Computed values

With PET-OMAD-S (machine-learned potential), we obtain for Ca5Mg3C16 in Fmmm an energy of formation of 0.27 eV per atom. With MS2, we obtain for LaYTa₂O₈ in C2, monoclinic (remark: doubtful: it includes the strain energy of another functional's geometry) an energy of formation of -3.40 eV per atom. Calculations on HfCoAl₂ in Cmcm, orthorhombic with LDA (remark: doubtful: it includes the strain energy of another functional's geometry) yield an energy of formation of -0.58 eV per atom. With r²SCAN, we obtain for Ba₂Ag in Pnma, orthorhombic an energy of formation of -0.18 eV per atom.